Relaxed structures from a DFT study of these cases:
- H2 adsorbed on amorphous TiO2 with 4.1 OH per nm², carrying the product of O-H* + Mo(PhEt)2 → O-Mo(PhEt)(PhEt·H)*
- the reaction Mo(PhEt)(PhEt·H)* + H2 → MoH(PhEt)* + PhEt·H2 on amorphous TiO2 with 4.1 OH per nm², carrying the product of O-H* + Mo(PhEt)2 → O-Mo(PhEt)(PhEt·H)*
- the reaction Mo(PhEt)(PhEt·H)* + H2 → Mo(PhEt·H)(H2)* + PhEt (with the co-reactant's H-H bond parted) on amorphous TiO2 with 4.1 OH per nm², carrying the product of O-H* + Mo(PhEt)2 → O-Mo(PhEt)(PhEt·H)*
- the reaction Mo(PhEt)(PhEt·H)* + H2 → MoH(PhEt)(PhEt·H)* + H* (with that H on an atom that held the fragment) on amorphous TiO2 with 4.1 OH per nm², carrying the product of O-H* + Mo(PhEt)2 → O-Mo(PhEt)(PhEt·H)*

They can include metastable forms and reference structures, such as a clean host or a free molecule. Learned potentials proposed many of the starting structures, and made any amorphous part.

A slab (C16H26MoO75Ti36), relaxed in r2SCAN+rVV10 with the first 47 atoms held:
154
Lattice="13 0 0 -6.5 11.2583 0 0 0 30" pbc="T T F"
O 7.145 3.862 6
O -3.152 5.491 6.403
O 4.19 3.112 6.476
O 3.922 0.177 6.751
Ti 8.773 4.061 6.781
O -2.293 8.465 6.923
O 9.6 2.466 7.042
Ti 5.65 3.967 7.07
Ti -2.344 6.75 7.476
Ti 3.905 1.723 7.724
O 5.365 5.664 7.66
Ti -2.189 10.043 7.885
O -0.652 6.258 7.987
Ti 9.406 1.253 8.396
O 8.118 4.448 8.43
O 4.618 8.38 8.356
O 4.009 11.092 8.418
O 5.609 2.754 8.466
O 7.615 0.843 8.588
O 2.293 1.978 8.579
O -0.467 9.516 8.633
O -3.709 9.711 8.83
Ti 5.281 6.845 9.042
O 4.681 0.531 9.054
O -3.212 6.684 9.059
O 7.301 7.459 9.077
O 1.489 4.777 9.332
O 6.505 10.214 9.358
Ti 4.756 9.804 9.48
Ti 6.247 1.338 9.596
Ti 8.244 5.801 9.605
Ti 0.102 5.889 9.558
Ti -5.104 9.102 9.731
O 9.808 2.031 9.946
O 3.756 6.204 9.909
Ti 1.299 1.832 10.098
Ti 0.307 9.35 10.187
O 2.165 9.78 10.227
O -0.526 1.768 10.281
O 6.402 5.481 10.282
O 0.693 7.411 10.531
Ti 2.87 4.807 10.566
O -1.097 5.112 10.661
O 4.293 3.589 10.766
O 5.373 8.192 10.752
O -0.17 11.157 10.923
O 1.778 0.325 10.963
O 6.78 2.567 11.079
Ti 10.989 1.422 11.197
O 8.905 5.039 11.155
O -1.394 8.986 11.249
O 1.808 3.081 11.34
O 4.387 10.723 11.274
Ti 5.809 4.258 11.444
O -4.388 8.762 11.435
Ti -2.451 4.955 11.84
Ti 2.664 10.115 11.959
O 10.714 3.057 12.147
O 1.962 5.51 12.105
O 8.769 0.714 12.167
Ti 1.495 7.291 12.309
Ti -2.815 8.577 12.33
O 4.682 5.581 12.37
Ti 5.06 7.5 12.354
O 3.122 8.128 12.368
O 0.933 9.357 12.432
O -2.439 6.764 12.533
Ti -0.756 10.42 12.624
Ti 2.133 0.086 12.728
Ti 7.455 1.83 12.681
O -2.711 10.643 12.7
O 6.788 6.972 12.98
O 11.91 1.178 13.089
Ti 1.876 3.399 13.204
O 6.346 3.9 13.32
O 6.254 0.739 13.484
O 5.451 8.973 13.457
O 2.145 1.65 13.587
O -5.598 10.336 13.63
O -2.216 4.744 13.799
Ti -1.444 3.002 13.879
O 0.494 6.921 13.852
O -1.226 9.133 13.885
Ti 5.406 10.797 13.924
O 0.271 3.677 13.957
H 0.258 5.99 13.993
Ti 7.314 8.349 13.989
O 3.484 10.479 14.034
O 8.389 2.597 14.127
O -3.793 8.174 14.065
O 3.278 4.002 14.214
Ti 4.791 4.946 14.194
Ti -2.924 6.434 14.443
O 4.378 6.674 14.688
H 7.083 0.364 15.021
O 8.517 5.605 15.024
Ti 7.5 4.145 15.052
H -2.942 10.233 15.172
O 10.802 2.408 15.383
Ti -0.47 8.371 15.382
O 1.373 8.876 15.479
O 7.867 0.345 15.6
H 4.221 1.334 15.621
O -1.675 6.864 15.585
O 5.873 4.609 15.698
O 6.734 8.095 15.683
Ti 2.691 10.027 15.654
O 5.801 11.137 15.666
Ti 9.082 1.864 15.788
Ti 5.022 7.572 16.148
H 6.499 10.62 16.092
C -3.276 10.713 16.082
C 3.704 0.75 16.372
H 2.207 3.473 16.432
O 8.193 3.19 16.543
O 3.972 8.983 16.474
O -1.066 9.346 16.65
O 9.834 0.346 16.836
H -4.239 8.894 16.789
H 10.807 0.31 16.853
C -3.971 9.915 17.023
H 4.534 3.092 17.369
H 5.418 5.635 17.417
C 2.439 3.628 17.485
C 3.375 1.324 17.634
H 2.658 4.687 17.635
O 5.033 6.506 17.61
C 3.639 2.773 17.908
H 1.019 10.908 17.918
Mo -2.028 10.568 18.031
H 1.553 3.371 18.069
H 6.68 2.047 18.162
H 0.584 8.521 18.313
C -4.257 10.463 18.3
C 2.589 0.562 18.537
C 0.285 10.6 18.654
H 3.825 2.922 18.975
H -4.82 9.898 19.03
C 0.278 9.174 19.131
C 6.563 1.788 19.217
C 6.121 0.358 19.336
H 2.38 0.99 19.511
H 8.674 1.386 19.509
H -1.536 7.885 19.459
C -1.151 8.897 19.502
H 5.8 2.451 19.628
H 8.207 3.06 19.824
C 7.894 2.021 19.933
H 0.985 8.994 19.958
C -1.489 11.226 20.146
C -1.875 9.855 20.207
H 4.456 0.719 20.694
H -2.798 9.596 20.711
H 7.817 1.794 20.999

A slab (C16H28MoO75Ti36), relaxed in r2SCAN+rVV10 with the first 47 atoms held:
156
Lattice="13 0 0 -6.5 11.2583 0 0 0 30" pbc="T T F"
O 7.145 3.862 6
O -3.152 5.491 6.403
O 4.19 3.112 6.476
O 3.922 0.177 6.751
Ti 8.773 4.061 6.781
O -2.293 8.465 6.923
O 9.6 2.466 7.042
Ti 5.65 3.967 7.07
Ti -2.344 6.75 7.476
Ti 3.905 1.723 7.724
O 5.365 5.664 7.66
Ti -2.189 10.043 7.885
O -0.652 6.258 7.987
Ti 9.406 1.253 8.396
O 8.118 4.448 8.43
O 4.618 8.38 8.356
O 4.009 11.092 8.418
O 5.609 2.754 8.466
O 7.615 0.843 8.588
O 2.293 1.978 8.579
O -0.467 9.516 8.633
O -3.709 9.711 8.83
Ti 5.281 6.845 9.042
O 4.681 0.531 9.054
O -3.212 6.684 9.059
O 7.301 7.459 9.077
O 1.489 4.777 9.332
O 6.505 10.214 9.358
Ti 4.756 9.804 9.48
Ti 6.247 1.338 9.596
Ti 8.244 5.801 9.605
Ti 0.102 5.889 9.558
Ti -5.104 9.102 9.731
O 9.808 2.031 9.946
O 3.756 6.204 9.909
Ti 1.299 1.832 10.098
Ti 0.307 9.35 10.187
O 2.165 9.78 10.227
O -0.526 1.768 10.281
O 6.402 5.481 10.282
O 0.693 7.411 10.531
Ti 2.87 4.807 10.566
O -1.097 5.112 10.661
O 4.293 3.589 10.766
O 5.373 8.192 10.752
O -0.17 11.157 10.923
O 1.778 0.325 10.963
O 6.784 2.572 11.073
Ti 10.987 1.421 11.198
O 8.909 5.046 11.157
O 1.813 3.076 11.346
O -1.396 8.99 11.252
O 4.391 10.721 11.273
Ti 5.806 4.261 11.446
O -4.392 8.765 11.436
Ti -2.446 4.96 11.843
Ti 2.669 10.108 11.959
O 1.959 5.512 12.104
O 8.785 0.715 12.158
O 10.708 3.061 12.15
Ti 1.491 7.288 12.312
Ti -2.825 8.582 12.334
O 4.669 5.579 12.368
Ti 5.053 7.499 12.353
O 3.119 8.13 12.362
O 0.933 9.361 12.431
O -2.432 6.77 12.533
Ti -0.755 10.416 12.615
Ti 2.127 0.076 12.732
Ti 7.47 1.829 12.664
O -2.714 10.635 12.715
O 6.781 6.963 12.973
O 11.904 1.175 13.089
Ti 1.885 3.383 13.214
O 6.332 3.902 13.324
O 6.269 0.734 13.461
O 5.447 8.963 13.464
O 2.159 1.635 13.6
O -5.605 10.329 13.635
O -2.177 4.761 13.801
Ti -1.443 3 13.873
O 0.488 6.938 13.855
O -1.218 9.134 13.892
Ti 5.406 10.792 13.927
O 0.276 3.656 13.953
H 0.265 6.007 14.015
Ti 7.303 8.332 13.995
O 3.477 10.471 14.032
O 8.386 2.608 14.109
O -3.794 8.167 14.06
O 3.265 4.001 14.244
Ti 4.775 4.955 14.195
Ti -2.9 6.446 14.442
O 4.328 6.678 14.671
H 7.097 0.371 14.975
Ti 7.496 4.167 15.033
O 8.551 5.603 15.002
H 5.172 1.656 15.325
O 10.787 2.419 15.377
Ti -0.494 8.423 15.406
O 1.346 8.885 15.502
H -3.012 10.892 15.452
O 7.864 0.349 15.577
O -1.67 6.915 15.612
O 5.893 4.691 15.686
O 6.71 8.014 15.666
Ti 2.684 10.031 15.654
O 5.781 11.157 15.657
Ti 9.068 1.872 15.773
H 5.335 1.877 16.02
Ti 4.992 7.548 16.141
H 6.485 10.724 16.166
C -3.467 10.917 16.441
O 8.172 3.197 16.523
H 1.327 3.29 16.517
H -3.949 8.797 16.506
O 3.97 8.987 16.459
O -1.085 9.489 16.646
H 3.201 1.809 16.746
O 9.814 0.351 16.832
H 10.787 0.315 16.857
C -4.153 9.764 16.945
H -0.249 2.649 16.978
C 2.806 0.889 17.164
C 0.634 3.17 17.35
H 5.369 5.637 17.456
O 4.983 6.511 17.626
H 0.332 4.164 17.684
H 6.207 2.799 17.759
C -5.09 9.881 17.947
Mo -1.906 10.831 17.911
H 7.322 0.547 18.131
C 1.697 1.013 18.062
H 7.414 8.984 18.303
C 1.286 2.387 18.495
C -5.476 11.145 18.466
H 4.686 3.193 18.556
C 6.425 0.284 18.676
C 5.668 2.73 18.705
H 2.167 2.94 18.839
H 0.51 9.463 19.013
C 5.491 1.287 19.085
H -6.297 11.215 19.17
H 0.596 2.315 19.34
H 6.573 4.547 19.477
C -0.09 10.234 19.493
C -1.552 9.779 19.67
C 4.347 0.889 19.823
C 6.452 3.502 19.768
H -1.761 8.731 19.841
H 7.446 3.07 19.898
H 3.591 1.638 20.026
C -2.471 10.798 20.075
H 0.324 10.447 20.489
H -3.454 10.551 20.457
H 5.94 3.474 20.732

A slab (C16H28MoO75Ti36), relaxed in r2SCAN+rVV10 with the first 47 atoms held:
156
Lattice="13 0 0 -6.5 11.2583 0 0 0 30" pbc="T T F"
O 7.145 3.862 6
O -3.152 5.491 6.403
O 4.19 3.112 6.476
O 3.922 0.177 6.751
Ti 8.773 4.061 6.781
O -2.293 8.465 6.923
O 9.6 2.466 7.042
Ti 5.65 3.967 7.07
Ti -2.344 6.75 7.476
Ti 3.905 1.723 7.724
O 5.365 5.664 7.66
Ti -2.189 10.043 7.885
O -0.652 6.258 7.987
Ti 9.406 1.253 8.396
O 8.118 4.448 8.43
O 4.618 8.38 8.356
O 4.009 11.092 8.418
O 5.609 2.754 8.466
O 7.615 0.843 8.588
O 2.293 1.978 8.579
O -0.467 9.516 8.633
O -3.709 9.711 8.83
Ti 5.281 6.845 9.042
O 4.681 0.531 9.054
O -3.212 6.684 9.059
O 7.301 7.459 9.077
O 1.489 4.777 9.332
O 6.505 10.214 9.358
Ti 4.756 9.804 9.48
Ti 6.247 1.338 9.596
Ti 8.244 5.801 9.605
Ti 0.102 5.889 9.558
Ti -5.104 9.102 9.731
O 9.808 2.031 9.946
O 3.756 6.204 9.909
Ti 1.299 1.832 10.098
Ti 0.307 9.35 10.187
O 2.165 9.78 10.227
O -0.526 1.768 10.281
O 6.402 5.481 10.282
O 0.693 7.411 10.531
Ti 2.87 4.807 10.566
O -1.097 5.112 10.661
O 4.293 3.589 10.766
O 5.373 8.192 10.752
O -0.17 11.157 10.923
O 1.778 0.325 10.963
O 6.786 2.574 11.071
Ti 10.986 1.422 11.2
O 8.91 5.048 11.158
O -1.388 8.987 11.266
O 4.393 10.722 11.274
O 1.809 3.075 11.35
Ti 5.808 4.259 11.444
O -4.393 8.756 11.434
Ti -2.445 4.958 11.843
Ti 2.668 10.111 11.96
O 1.958 5.511 12.104
O 8.788 0.72 12.154
O 10.709 3.061 12.153
Ti 1.492 7.288 12.312
Ti -2.831 8.58 12.331
O 4.671 5.577 12.366
Ti 5.052 7.497 12.352
O 3.119 8.128 12.361
O 0.935 9.361 12.433
O -2.425 6.77 12.532
Ti -0.75 10.412 12.623
Ti 2.131 0.078 12.731
Ti 7.475 1.834 12.663
O -2.716 10.623 12.718
O 6.782 6.965 12.972
O 11.903 1.178 13.09
Ti 1.885 3.381 13.22
O 6.339 3.902 13.321
O 6.274 0.74 13.456
O 5.445 8.963 13.461
O 2.17 1.634 13.605
O -5.607 10.331 13.624
O -2.172 4.761 13.801
Ti -1.443 2.999 13.882
O 0.484 6.936 13.853
O -1.201 9.165 13.934
Ti 5.404 10.791 13.918
O 0.28 3.643 13.978
H 0.252 6.006 14.005
Ti 7.307 8.336 13.989
O 3.473 10.474 14.022
O 8.394 2.609 14.113
O -3.789 8.169 14.053
O 3.267 4.004 14.239
Ti 4.779 4.954 14.192
Ti -2.897 6.445 14.439
O 4.333 6.678 14.667
H 7.092 0.375 14.984
Ti 7.501 4.167 15.034
O 8.552 5.606 15.004
H 5.003 1.541 15.253
O 10.796 2.427 15.393
Ti -0.468 8.41 15.422
H -3.054 10.454 15.407
O 1.373 8.874 15.484
O 7.861 0.351 15.583
O -1.671 6.912 15.609
Ti 2.688 10.037 15.649
O 5.758 11.163 15.649
O 5.893 4.683 15.683
O 6.71 8.028 15.657
Ti 9.069 1.876 15.778
H 5.079 1.783 15.956
Ti 4.993 7.559 16.132
H 6.383 10.693 16.226
C -3.521 10.531 16.387
H 2.876 1.445 16.463
O 8.173 3.199 16.529
O 3.98 9 16.457
H -3.685 8.386 16.73
O -1.03 9.434 16.703
H 10.791 0.323 16.821
O 9.817 0.356 16.832
C 2.594 0.534 16.982
H 0.488 2.301 16.985
C -4.027 9.362 17.043
H 5.363 5.638 17.416
H 6.041 2.802 17.602
O 4.993 6.515 17.611
C 1.422 0.612 17.809
Mo -2.024 10.754 17.887
C 0.801 1.965 17.983
C -4.981 9.472 18.028
H 7.155 0.617 18.125
H 4.436 3.178 18.226
H 1.591 2.669 18.275
C -5.591 10.716 18.351
C 5.414 2.761 18.494
H 7.658 8.568 18.508
H 11.791 1.433 18.62
C 6.254 0.354 18.665
C 5.26 1.338 18.946
C -0.374 2.059 18.942
H -0.738 3.085 18.992
H 6.554 10.737 19.014
H 0.413 9.595 19.171
H 6.181 4.645 19.275
C 6.065 3.607 19.591
C -0.229 10.374 19.58
C 4.099 0.949 19.665
C -1.674 9.871 19.743
H 3.3 1.674 19.768
H 7.055 3.216 19.833
H -0.095 1.749 19.952
H -1.844 8.833 19.996
C -2.654 10.873 20.034
H -3.637 10.606 20.403
H 5.463 3.598 20.502
H 0.153 10.672 20.567

A slab (C16H26MoO75Ti36), relaxed in r2SCAN+rVV10 with the first 47 atoms held:
154
Lattice="13 0 0 -6.5 11.2583 0 0 0 30" pbc="T T F"
O 7.145 3.862 6
O -3.152 5.491 6.403
O 4.19 3.112 6.476
O 3.922 0.177 6.751
Ti 8.773 4.061 6.781
O -2.293 8.465 6.923
O 9.6 2.466 7.042
Ti 5.65 3.967 7.07
Ti -2.344 6.75 7.476
Ti 3.905 1.723 7.724
O 5.365 5.664 7.66
Ti -2.189 10.043 7.885
O -0.652 6.258 7.987
Ti 9.406 1.253 8.396
O 8.118 4.448 8.43
O 4.618 8.38 8.356
O 4.009 11.092 8.418
O 5.609 2.754 8.466
O 7.615 0.843 8.588
O 2.293 1.978 8.579
O -0.467 9.516 8.633
O -3.709 9.711 8.83
Ti 5.281 6.845 9.042
O 4.681 0.531 9.054
O -3.212 6.684 9.059
O 7.301 7.459 9.077
O 1.489 4.777 9.332
O 6.505 10.214 9.358
Ti 4.756 9.804 9.48
Ti 6.247 1.338 9.596
Ti 8.244 5.801 9.605
Ti 0.102 5.889 9.558
Ti -5.104 9.102 9.731
O 9.808 2.031 9.946
O 3.756 6.204 9.909
Ti 1.299 1.832 10.098
Ti 0.307 9.35 10.187
O 2.165 9.78 10.227
O -0.526 1.768 10.281
O 6.402 5.481 10.282
O 0.693 7.411 10.531
Ti 2.87 4.807 10.566
O -1.097 5.112 10.661
O 4.293 3.589 10.766
O 5.373 8.192 10.752
O -0.17 11.157 10.923
O 1.778 0.325 10.963
O 6.779 2.567 11.08
Ti 10.989 1.422 11.197
O 8.905 5.038 11.154
O -1.395 8.986 11.247
O 1.808 3.081 11.34
O 4.387 10.723 11.274
Ti 5.809 4.258 11.444
O -4.388 8.762 11.435
Ti -2.452 4.954 11.84
Ti 2.665 10.114 11.959
O 10.713 3.056 12.147
O 1.962 5.51 12.104
O 8.769 0.713 12.167
Ti 1.496 7.292 12.308
Ti -2.815 8.577 12.33
O 4.681 5.582 12.369
Ti 5.06 7.501 12.354
O 3.122 8.129 12.368
O 0.932 9.356 12.431
O -2.441 6.763 12.533
Ti -0.757 10.42 12.624
Ti 2.133 0.086 12.729
Ti 7.454 1.829 12.681
O -2.711 10.643 12.702
O 6.787 6.972 12.983
O 11.911 1.178 13.09
Ti 1.875 3.398 13.205
O 6.344 3.901 13.32
O 6.253 0.737 13.485
O 5.451 8.974 13.457
O 2.146 1.65 13.589
O -5.597 10.336 13.632
O -2.218 4.743 13.797
Ti -1.445 3.002 13.879
O 0.493 6.918 13.851
O -1.229 9.129 13.881
Ti 5.406 10.798 13.924
O 0.269 3.678 13.957
H 0.257 5.986 13.99
Ti 7.314 8.35 13.991
O 3.483 10.48 14.033
O 8.386 2.596 14.127
O -3.794 8.173 14.067
O 3.277 4.004 14.212
Ti 4.79 4.948 14.193
Ti -2.925 6.433 14.443
O 4.377 6.677 14.685
H 7.081 0.362 15.024
O 8.516 5.604 15.025
Ti 7.498 4.145 15.052
H -2.96 10.219 15.191
O 10.8 2.408 15.383
Ti -0.467 8.365 15.375
O 1.375 8.874 15.47
O 7.864 0.343 15.603
H 4.254 1.308 15.622
O -1.674 6.86 15.582
O 5.872 4.614 15.697
O 6.733 8.099 15.686
Ti 2.69 10.027 15.652
O 5.798 11.135 15.667
Ti 9.079 1.864 15.789
Ti 5.02 7.572 16.147
H 6.48 10.599 16.098
C -3.275 10.709 16.103
C 3.732 0.739 16.381
O 8.188 3.188 16.543
H 2.273 3.49 16.456
O 3.97 8.982 16.475
O -1.062 9.338 16.645
O 9.833 0.347 16.836
H -4.265 8.912 16.829
H 10.806 0.312 16.85
C -3.97 9.927 17.056
H 4.613 3.074 17.35
H 5.415 5.635 17.417
C 2.529 3.646 17.504
C 3.429 1.327 17.643
H 2.767 4.702 17.645
O 5.029 6.505 17.609
C 3.722 2.772 17.907
H 1.05 10.853 17.929
Mo -2.007 10.552 18.04
H 1.651 3.405 18.107
H 6.731 2.004 18.2
H 0.58 8.467 18.291
C -4.231 10.49 18.333
C 2.64 0.583 18.558
C 0.311 10.546 18.661
H 3.931 2.921 18.969
C 0.283 9.113 19.118
H -4.795 9.939 19.074
C 6.621 1.729 19.252
C 6.161 0.303 19.354
H -1.547 7.845 19.434
H 2.449 1.021 19.533
H 8.731 1.306 19.513
C -1.148 8.852 19.488
H 5.869 2.395 19.68
H 8.278 2.974 19.88
H 0.989 8.913 19.941
C 7.96 1.934 19.962
C -1.858 9.811 20.206
C -1.454 11.177 20.161
H 4.503 0.67 20.719
H -2.783 9.557 20.711
H 7.89 1.677 21.021

A slab (C16H26MoO75Ti36), relaxed in r2SCAN+rVV10 with the first 47 atoms held:
154
Lattice="13 0 0 -6.5 11.2583 0 0 0 30" pbc="T T F"
O 7.145 3.862 6
O -3.152 5.491 6.403
O 4.19 3.112 6.476
O 3.922 0.177 6.751
Ti 8.773 4.061 6.781
O -2.293 8.465 6.923
O 9.6 2.466 7.042
Ti 5.65 3.967 7.07
Ti -2.344 6.75 7.476
Ti 3.905 1.723 7.724
O 5.365 5.664 7.66
Ti -2.189 10.043 7.885
O -0.652 6.258 7.987
Ti 9.406 1.253 8.396
O 8.118 4.448 8.43
O 4.618 8.38 8.356
O 4.009 11.092 8.418
O 5.609 2.754 8.466
O 7.615 0.843 8.588
O 2.293 1.978 8.579
O -0.467 9.516 8.633
O -3.709 9.711 8.83
Ti 5.281 6.845 9.042
O 4.681 0.531 9.054
O -3.212 6.684 9.059
O 7.301 7.459 9.077
O 1.489 4.777 9.332
O 6.505 10.214 9.358
Ti 4.756 9.804 9.48
Ti 6.247 1.338 9.596
Ti 8.244 5.801 9.605
Ti 0.102 5.889 9.558
Ti -5.104 9.102 9.731
O 9.808 2.031 9.946
O 3.756 6.204 9.909
Ti 1.299 1.832 10.098
Ti 0.307 9.35 10.187
O 2.165 9.78 10.227
O -0.526 1.768 10.281
O 6.402 5.481 10.282
O 0.693 7.411 10.531
Ti 2.87 4.807 10.566
O -1.097 5.112 10.661
O 4.293 3.589 10.766
O 5.373 8.192 10.752
O -0.17 11.157 10.923
O 1.778 0.325 10.963
O 6.783 2.572 11.07
Ti 10.988 1.422 11.197
O 8.907 5.048 11.158
O 1.81 3.076 11.348
O -1.384 8.987 11.276
O 4.393 10.721 11.276
Ti 5.809 4.258 11.443
O -4.396 8.751 11.431
Ti -2.447 4.956 11.84
Ti 2.665 10.116 11.96
O 10.709 3.06 12.148
O 1.962 5.511 12.105
O 8.773 0.716 12.157
Ti 1.497 7.29 12.309
Ti -2.837 8.578 12.327
O 4.676 5.577 12.368
Ti 5.057 7.496 12.353
O 3.122 8.129 12.361
O 0.935 9.358 12.434
O -2.421 6.77 12.528
Ti -0.75 10.41 12.632
Ti 2.132 0.076 12.732
Ti 7.457 1.832 12.668
O -2.717 10.613 12.721
O 6.789 6.964 12.968
O 11.915 1.183 13.077
Ti 1.889 3.385 13.216
O 6.346 3.899 13.314
O 6.254 0.747 13.472
O 5.449 8.954 13.474
O 2.16 1.634 13.6
O -5.604 10.328 13.624
O -2.174 4.757 13.793
Ti -1.435 2.998 13.872
O 0.488 6.925 13.853
Ti 5.411 10.795 13.908
O 0.286 3.654 13.975
H 0.247 5.995 13.988
Ti 7.309 8.329 13.996
O -1.18 9.183 13.965
O 3.484 10.484 14.017
O 8.396 2.606 14.105
O -3.781 8.171 14.05
O 3.275 3.994 14.24
Ti 4.784 4.949 14.193
Ti -2.891 6.442 14.431
O 4.335 6.67 14.671
H 7.102 0.373 14.969
Ti 7.513 4.169 15.024
O 8.552 5.614 14.994
O 10.803 2.428 15.38
Ti -0.432 8.37 15.415
H -2.86 10.376 15.354
O 1.404 8.861 15.456
O 7.862 0.35 15.58
O -1.655 6.885 15.595
Ti 2.699 10.038 15.643
O 5.757 11.186 15.629
O 5.901 4.667 15.678
O 6.722 7.999 15.662
Ti 9.081 1.875 15.767
Ti 4.997 7.558 16.131
H 6.475 10.871 16.205
H 3.28 1.462 16.275
C -3.366 10.548 16.3
O 8.204 3.212 16.513
O 3.994 9.009 16.45
H 0.999 2.6 16.594
H -3.789 8.452 16.715
O -0.971 9.34 16.748
H 10.794 0.321 16.829
O 9.821 0.361 16.831
C 2.865 0.615 16.817
C -4.033 9.474 16.973
H 6.066 2.547 17.315
H 5.34 5.639 17.45
C 1.662 0.861 17.564
C 1.172 2.276 17.629
O 4.969 6.52 17.613
C -5.005 9.735 17.908
Mo -1.944 10.704 17.883
H 1.998 2.909 17.977
H -0.927 1.964 18.07
H 4.617 3.128 18.12
C -5.492 11.055 18.137
H 7.268 0.43 18.175
C 5.585 2.645 18.289
H -0.344 3.581 18.429
H 7.518 8.902 18.413
C -0.075 2.525 18.458
C 6.335 0.24 18.689
H 6.668 4.482 18.73
H -6.371 11.2 18.752
C 5.374 1.282 18.878
C 6.462 3.514 19.191
H 0.365 9.478 19.32
H 7.423 3.029 19.369
H 0.071 2.243 19.503
C 4.177 0.991 19.585
H 3.411 1.758 19.62
C -0.253 10.307 19.66
C -1.731 9.885 19.789
C -2.66 10.951 20.006
H -1.963 8.87 20.084
H 5.981 3.688 20.155
H -3.667 10.755 20.356
H 0.096 10.634 20.65

A slab (C8H18MoO75Ti36), relaxed in r2SCAN+rVV10 with the first 47 atoms held:
138
Lattice="13 0 0 -6.5 11.2583 0 0 0 30" pbc="T T F"
O 7.145 3.862 6
O -3.152 5.491 6.403
O 4.19 3.112 6.476
O 3.922 0.177 6.751
Ti 8.773 4.061 6.781
O -2.293 8.465 6.923
O 9.6 2.466 7.042
Ti 5.65 3.967 7.07
Ti -2.344 6.75 7.476
Ti 3.905 1.723 7.724
O 5.365 5.664 7.66
Ti -2.189 10.043 7.885
O -0.652 6.258 7.987
Ti 9.406 1.253 8.396
O 8.118 4.448 8.43
O 4.618 8.38 8.356
O 4.009 11.092 8.418
O 5.609 2.754 8.466
O 7.615 0.843 8.588
O 2.293 1.978 8.579
O -0.467 9.516 8.633
O -3.709 9.711 8.83
Ti 5.281 6.845 9.042
O 4.681 0.531 9.054
O -3.212 6.684 9.059
O 7.301 7.459 9.077
O 1.489 4.777 9.332
O 6.505 10.214 9.358
Ti 4.756 9.804 9.48
Ti 6.247 1.338 9.596
Ti 8.244 5.801 9.605
Ti 0.102 5.889 9.558
Ti -5.104 9.102 9.731
O 9.808 2.031 9.946
O 3.756 6.204 9.909
Ti 1.299 1.832 10.098
Ti 0.307 9.35 10.187
O 2.165 9.78 10.227
O -0.526 1.768 10.281
O 6.402 5.481 10.282
O 0.693 7.411 10.531
Ti 2.87 4.807 10.566
O -1.097 5.112 10.661
O 4.293 3.589 10.766
O 5.373 8.192 10.752
O -0.17 11.157 10.923
O 1.778 0.325 10.963
O 6.78 2.563 11.076
Ti 10.99 1.423 11.198
O 8.9 5.033 11.153
O -1.398 8.985 11.223
O 1.807 3.088 11.333
O 4.383 10.723 11.281
Ti 5.81 4.256 11.443
O -4.386 8.773 11.432
Ti -2.455 4.949 11.836
Ti 2.656 10.126 11.96
O 10.704 3.056 12.144
O 1.959 5.513 12.107
O 8.761 0.724 12.163
Ti 1.502 7.295 12.304
Ti -2.81 8.575 12.317
O 4.692 5.58 12.37
Ti 5.073 7.499 12.36
O 3.117 8.132 12.364
O 0.923 9.365 12.428
O -2.446 6.758 12.524
Ti -0.762 10.452 12.593
Ti 2.141 0.08 12.735
Ti 7.457 1.852 12.691
O -2.69 10.638 12.702
O 6.796 6.998 12.985
O 11.886 1.179 13.095
Ti 1.868 3.412 13.198
O 6.355 3.885 13.312
O 6.261 0.74 13.479
O 5.431 8.975 13.467
O 2.149 1.657 13.56
O -5.617 10.349 13.618
O -2.236 4.744 13.796
O -1.222 9.067 13.822
Ti -1.457 3 13.88
O 0.256 3.676 13.939
O 0.518 6.939 13.876
Ti 5.375 10.788 13.921
H 0.294 6.008 14.036
Ti 7.321 8.371 14.013
O 3.438 10.481 14.048
O 8.397 2.597 14.14
O -3.787 8.173 14.055
O 3.256 4.024 14.216
Ti 4.788 4.944 14.196
Ti -2.935 6.441 14.428
O 4.386 6.676 14.67
H 7.066 0.407 15.038
O 8.513 5.627 15.004
Ti 7.507 4.155 15.056
Ti -0.514 8.359 15.298
O 10.809 2.408 15.395
O 1.249 8.931 15.514
O 7.83 0.382 15.643
O -1.634 6.858 15.553
O 5.882 4.62 15.683
O 6.718 8.114 15.688
Ti 2.64 10.046 15.668
O 5.768 11.091 15.663
Ti 9.084 1.877 15.81
H 1.406 1.668 15.918
H 3.869 2.138 15.855
H -3.518 11.04 15.958
Ti 5.004 7.581 16.142
H 6.507 10.627 16.082
O 3.895 8.965 16.438
O 8.22 3.227 16.544
O -1.289 9.417 16.565
H 1.936 3.977 16.729
O 9.824 0.33 16.827
H 10.796 0.276 16.85
H 0.197 3.667 16.833
C 3.972 1.728 16.855
C 1.426 1.881 16.989
H 6.087 2.05 17.035
C 1.173 3.372 17.225
Mo -2.412 10.751 17.214
H 0.627 1.294 17.451
H 5.383 5.646 17.488
C 2.752 1.473 17.559
O 4.991 6.526 17.594
C 5.205 2.017 17.673
H -3.711 9.876 17.814
H 5.179 2.97 18.227
H 1.197 3.61 18.29
C 5.256 0.776 18.531
H 6.214 0.364 18.837
C 2.831 0.79 18.775
C 4.099 0.354 19.252
H 1.927 0.494 19.29
H -2.344 10.973 20.122
